According to DFT (LDA), ZrCu6Al (#123) (on the lattice of ZrNi6Al) has a calculated energy gap of 0.00 eV.

According to DFT-PBEsol, Cd5MgS4Se2 (#25) has an electron band mass of 0.12 m0.

At the DFT-r2SCAN level, Al2SeSTe (#9) shows an Al-site bond length averaged over the 4 nearest neighbours of 2.420 Å.

At the rVV10 level, Na2ThBr5Cl (#8) shows a volume of 32.1 Å³ per atom.

At the rVV10 level, Hf3S4Te2 (#12) (+1% biaxial strain in the (100) plane) shows a cell parameter a of 15.08 Å, a lattice parameter b of 3.777 Å, a length of lattice vector c of 8.995 Å, a crystal density of 6.261 g/cc, a mean nearest-neighbour (NN) spacing of 2.620 Å and a smallest first-neighbour distance of hafnium of 2.517 Å.

At the LC-ωPBE level, LiAlC (#216) shows a calculated energy gap of 6.06 eV.

According to MACE-MPA-0 (machine-learned potential), TaVCu6Zn4 (#139) (at 10 GPa) has a volume of 12.4 Å³ per atom.

At the HSEsol level, TiV4W (#216) (+1% biaxial strain in the (001) plane) shows a volume of 13.8 Å³ per atom.

According to DFT-HSE06, SnPbGe4S2Te4 (#8) has a calculated energy gap of 0.85 eV.

At the PET-OMat-S (machine-learned potential) level, WNb5 (#12) shows a shear modulus (VRH average) of 18.71 GPa, a VRH Young's modulus of 54.32 GPa, a Poisson's ratio from the Hill-averaged bulk and shear moduli of 0.451, an isotropic aggregate VP of 4.578 km/s, a transverse elastic wave velocity in the polycrystal of 1.365 km/s and a θD from elastic constants of 177.2 K.

At the vdW-DF2 level, AgCaScF6 (P3) shows a formation energy from the elements of -3.67 eV atom⁻¹.

According to DFT-r2SCAN, Ge5SSe3Te (#160) has a calculated Eg (direct) of 0.735 eV.